Calculated properties

According to HSE06, CuSrBaO<sub>3</sub> (Imm2) has a calculated minimum direct band gap of 3.23 eV.
At the r2SCAN level, Zr2MnOs3 (R-3m) shows a net magnetic moment μ of 0.39 μB/atom.
According to r2SCAN, Zn<sub>4</sub>IrMn (Cmcm) has a magnitude of m<sub>s</sub>(Mn) with SOC of 3.88 μB.
At the r2SCAN level, RhCu5Au6 (Immm) shows a zz component of the Rh electric-field-gradient tensor in its principal axis system of -2.05 ×10²¹ V/m² and an electric field gradient asymmetry η at the rhodium nucleus of 0.55.
According to r2SCAN, RbLa2NbO6 (C2/m) has an absolute value of eQV_zz/h at the niobium nucleus of 70.5 MHz and a highest nuclear quadrupole resonance frequency of niobium of 11.8 MHz.
According to r2SCAN+U, PuPb<sub>2</sub>NaBr<sub>8</sub> (P-1) has a zz component of the Na electric-field-gradient tensor in its principal axis system of -0.181 ×10²¹ V/m², an electric field gradient asymmetry η at the sodium nucleus of 0.55, an absolute value of eQV_zz/h at the sodium nucleus of 0.454 MHz, a highest nuclear quadrupole resonance frequency of sodium of 0.238 MHz, a zz component of the Pb electric-field-gradient tensor in its principal axis system of -6.58 ×10²¹ V/m² and an electric field gradient asymmetry η at the lead nucleus of 0.84.
At the r2SCAN level, NiHf<sub>2</sub>Sb (P2<sub>1</sub>/m) shows a zz component of the Ni electric-field-gradient tensor in its principal axis system of -4.43 ×10²¹ V/m², an electric field gradient asymmetry η at the nickel nucleus of 0.09, an absolute value of eQV_zz/h at the nickel nucleus of 17.4 MHz, a highest nuclear quadrupole resonance frequency of nickel of 8.70 MHz, a zz component of the Sb electric-field-gradient tensor in its principal axis system of -1.27 ×10²¹ V/m² and an electric field gradient asymmetry η at the antimony nucleus of 0.11.
At the r2SCAN level, Pt<sub>2</sub>Zr<sub>6</sub>C (P2<sub>1</sub>/c) shows a 4d orbital population per Zr atom (occupied states) of 2.9, a normalized first moment of the occupied Zr 4d projected density of states about E<sub>F</sub> of -2.13 eV, a 5d orbital population per Pt atom (occupied states) of 8.8, a normalized first moment of the occupied Pt 5d projected density of states about E<sub>F</sub> of -4.31 eV, a 2p orbital population per C atom (occupied states) of 3.3 and a normalized first moment of the occupied C 2p projected density of states about E<sub>F</sub> of -3.33 eV.
At the r2SCAN level, Be<sub>2</sub>Ge<sub>2</sub>As<sub>3</sub>P (C2) shows an elastic modulus c<sub>46</sub> of -0.1 GPa.
According to r2SCAN+rVV10, Zn<sub>3</sub>HgTe<sub>4</sub> (Pmn2<sub>1</sub>) has an average Bader charge of Hg of 0.17 e, an average Bader charge of Zn of 0.60 e and an average Bader charge of Te of -0.49 e.
At the r2SCAN level, Ag<sub>3</sub>Sc (Pm-3n) shows a spectral reflectance R(λ) at 450 nm of 44 %, a spectral reflectance R(λ) at 550 nm of 64 %, a spectral reflectance R(λ) at 633 nm of 67 % and a spectral reflectance R(λ) at 650 nm of 67 %.
At the r2SCAN+rVV10 shifted to the HSE06 gap level, BiMg<sub>3</sub>Sb (P2<sub>1</sub>/m) shows a calculated absorption onset relative to the band gap of 0.69 eV, a direct absorption onset at α = 10 μm⁻¹ of 2.29 eV, a direct absorption coefficient at 589 nm of 6.0 per μm and a η<sub>max</sub> of an ideal 0.5 μm thick solar cell (direct transitions only) of 12.7 %.
At the r2SCAN level, BaRhAuP (P4/nmm) shows an absorption cross section per particle volume (C<sub>abs</sub>/V) for a small sphere immersed in water, 400 to 700 nm of 22 μm²/μm³ and an absorption cross section per particle volume (C<sub>abs</sub>/V) for a small sphere immersed in water, 700 to 1350 nm of 7.4 μm²/μm³.
At the r2SCAN level, Ba2PdGa3Ge4 (P-4m2) shows an absorptive part of the interband relative permittivity at 0.5 eV of 82, an absorptive part of the interband relative permittivity at 0.75 eV of 42, an absorptive part of the interband relative permittivity at 1 eV of 34, an absorptive part of the interband relative permittivity at 1.25 eV of 28, an absorptive part of the interband relative permittivity at 1.5 eV of 21 and an absorptive part of the interband relative permittivity at 2 eV of 18.
At the r2SCAN+rVV10 level, CuScCl4 (C2/c) shows an average volume per atom of 23.1 Å^3/atom.
According to r2SCAN + SOC, Rb5I4Cl (Immm) has a valence-band spin splitting of 0.00 meV, a spin-splitting coefficient α<sub>VB</sub> of 0.00 eV Å, a CB spin splitting of 0.00 meV and a spin-splitting parameter α of the conduction band of 0.00 eV Å.
At the r2SCAN level, BaMg2Sn2 (P4/nmm) shows a N(E<sub>F</sub>) of 0.17 per eV per atom.
At the r2SCAN level, CoNi<sub>2</sub>Sb (P4/mmm) shows an absorption cross section per particle volume (C<sub>abs</sub>/V) for a small sphere immersed in water, 400 to 700 nm of 17 μm²/μm³ and an absorption cross section per particle volume (C<sub>abs</sub>/V) for a small sphere immersed in water, 700 to 1350 nm of 4.7 μm²/μm³.
At the r2SCAN level, Ni<sub>2</sub>LaCa<sub>2</sub> (C2/c) shows a plasma frequency ω<sub>p</sub> of 2.09 eV, a Fermi velocity v<sub>F</sub> (rms) of 2.51 ×10⁵ m/s, a product of resistivity and mean free path of 30.5 ×10⁻¹⁶ Ω m², a smallest intraband plasma frequency of 1.92 eV, an ω<sub>p</sub>,max of 2.20 eV and a product of resistivity and electron mean free path along the most favourable axis of 27.5 ×10⁻¹⁶ Ω m².
According to r2SCAN+rVV10, Tl2PrBiS4 (P2/m) (remark: 4f levels left out) has a ΔE<sub>hull</sub> of 8 meV/atom, a crystallographic density D<sub>x</sub> of 6.70 g/cc and an E<sub>form</sub> (SOC) of -1.013 eV/atom.
At the r2SCAN level, BiHf<sub>4</sub>AsP<sub>2</sub> (P-6m2) shows an absorptive part of the interband relative permittivity at 3 eV of 15 and an absorptive part of the interband relative permittivity at 5 eV of 9.7.
According to r2SCAN, PdNi<sub>3</sub>LaB (P6/mmm) has a formation energy per atom of -0.50 eV/atom.
According to r2SCAN+rVV10, LiTaCl6 (P-31m) has a calculated minimum direct band gap of 2.91 eV and a calculated SOC-corrected band gap of 2.84 eV.
At the HSE06 level, AgNaTe<sub>2</sub>Se<sub>4</sub> (I-42m) shows a calculated E<sub>gap</sub> of 0.00 eV.
At the r2SCAN+rVV10 level, HgMgSe<sub>2</sub> (P3m1) shows a formation energy per atom of -0.78 eV/atom.
According to r2SCAN+U, Rb3ZnNi2F9 (P-3m1) has a formation energy per atom of -2.71 eV/atom.
According to r2SCAN+rVV10 shifted to the HSE06 gap, AlTe (P-6m2) has a long-wavelength limit of the optical refractive index n<sub>∞</sub> of 2.75, an electronic contribution to the dielectric constant of 7.55, a real refractive index (589 nm) of 3.05, a static electronic birefringence of 0.169, a birefringence (λ = 589 nm) of 0.185 and a direct absorption onset at α = 1 μm⁻¹ of 2.73 eV.
According to r2SCAN, Au<sub>2</sub>Pd<sub>7</sub>Mn<sub>2</sub> (Imm2) has an average volume per atom of 15.8 Å^3/atom.
At the r2SCAN level, Rh<sub>9</sub>Hf<sub>3</sub>Y<sub>3</sub>Si<sub>2</sub> (P-62m) shows a zz component of the Si electric-field-gradient tensor in its principal axis system of -1.26 ×10²¹ V/m² and an electric field gradient asymmetry η at the silicon nucleus of 0.00.
According to r2SCAN, AlInHf<sub>4</sub>C<sub>2</sub> (P-3m1) has a calculated SOC-corrected band gap of 0.00 eV.
At the r2SCAN+U level, CoV<sub>2</sub>O<sub>6</sub>·2H<sub>2</sub>O (Pnma) shows a net magnetic moment μ of 0.00 μB/atom.
At the r2SCAN level, MnNaSeS (Pmmn) shows an average Bader charge of Na of 0.85 e, an average Bader charge of Mn of 1.29 e, an average Bader charge of Se of -1.05 e and an average Bader charge of S of -1.09 e.